Calculated properties

CaMnSb2 in P4/nmm by r2SCAN -> ΔHf -0.7 eV per atom
Ca3MgC6 in Pm, #6 by HSE06 -> ΔHf -0.1 eV per atom
NbCo3Si5 in I-4m2, #119 by HSE06 -> ΔHf -0.3 eV per atom
Hf4MnFe3 in P4/mmm, #123 by r2SCAN -> ΔHf -0.1 eV per atom
Zr6AlGa2N3 in C2/m, #12 by PBEsol -> ΔHf -1.2 eV per atom
MgCo3V4O12 in Im-3, #204 by r2SCAN -> ΔHf -2.2 eV per atom
Sn2CdZnSe4 in I-42m, #121 by vdW-DF2 -> ΔHf -0.4 eV per atom
TiSnPtSe6 in R3, #146 by MACE-MPA-0 (machine-learned potential) (remark: doubtful: it includes the strain energy of another functional's geometry) -> ΔHf -0.5 eV per atom
AcAgTeO6 in P312 by r2SCAN -> ΔHf -1.6 eV per atom
Rb2K2Cd2SnSi in Amm2, #38 by MACE-MPA-0 (machine-learned potential) -> ΔHf -0.1 eV per atom
FeCoPt4 in P21/m, #11 by PET-OMat-S (machine-learned potential) -> ΔHf -0.1 eV per atom
HfZr2PdNi3P4 in Pm, #6 by SevenNet-l3i5 (machine-learned potential) -> ΔHf -1.0 eV per atom
TiNiPb in Cmcm, #63 by PBEsol -> ΔHf -0.1 eV per atom
Mg2Zn5O7 in Imm2, Imm2 order with 29% unlike pairs by vdW-DF -> ΔHf -2.1 eV per atom
Fe5Ga in C2/m, #12, magnetic ordering: ferromagnetic by r2SCAN -> ΔHf -0.1 eV per atom
LuCo3CuC in P6/mmm, #191 by MACE-MPA-0 (machine-learned potential) -> ΔHf -0.2 eV per atom
Ti2Ir2Co2ZnGa in P-4m2 by rVV10 -> ΔHf -0.6 eV per atom
CdGe3Zn2O6 in Cmm2, #35 by r2SCAN+rVV10 -> ΔHf -1.1 eV per atom
HfGaB4 in Immm, #71 by MS2 (remark: doubtful: it includes the strain energy of another functional's geometry) -> ΔHf -0.3 eV per atom
Cu4InSn2Sb in Pmm2 by r2SCAN+rVV10 -> ΔHf 0.1 eV per atom
Rh4Cu2In2BC in I4/mmm by PET-OMat-S (machine-learned potential) -> ΔHf -0.1 eV per atom
Fe2As2TeSe in P-1, #2 by LDA (remark: doubtful: it includes the strain energy of another functional's geometry) -> ΔHf -0.4 eV per atom
Mo8Co in I4/mmm, #139 by optB88-vdW (remark: doubtful: it includes the strain energy of another functional's geometry) -> ΔHf 0.1 eV per atom
Hf2SnV2Se10 in P-3m1, #164 by PBEsol (remark: doubtful: it includes the strain energy of another functional's geometry) -> ΔHf -0.8 eV per atom